MgCdSeTe (Cc), (010) surface, 8.8 Å film by HSE06 => calculated E$_{gap}$ 2.8 eV